Simulation summary

Formula	Space group	Case	Theory	Remark	Mean electron effective mass [electron masses]
monoclinic Al2AsIn2P3	Cm, No. 8	-	PBEsol	-	0.09
triclinic GeN8Si2SnZn4	P1, No. 1	-	LDA	-	0.22
monoclinic O7SSi2Sn2	Cm, No. 8	-	PBE	-	0.32
orthorhombic B4CdH16Mg	Cmm2, No. 35	-	r2SCAN	-	0.57
As2Se3	P21/c	sheet, 1 layer	PBE+D3(BJ)	-	0.95
Ba2ZrSnO6	Fm-3m	-	r2SCAN	-	0.45
Al6AsP2Sb3	Cm	-	PW91	-	0.14
trigonal Br6MgSn2	P-31m, No. 162	-	PBEsol	-	0.33
trigonal BiI6Sb	P312, No. 149	-	PBE+D3(BJ)	-	0.34
rhombohedral AlGaInO6Sc	R3, No. 146	-	LDA (VWN)	-	0.35
tetragonal LuO8V2Y	I-4, No. 82	-	PBE	-	2.55
Sn2GeSiO8	I-4	-	mBJ	-	0.30
In4AlGaN6	Cm	-	PBE	-	0.06
orthorhombic Cd3S2Se	Imm2, No. 44	-	r2SCAN	-	0.13
monoclinic In4SSe3	Cm, No. 8	-	PBE+D3(BJ)	-	0.08
tetragonal BaO12PbSr2Ti4	P4/mmm, No. 123	-	PBE	doubtful	0.58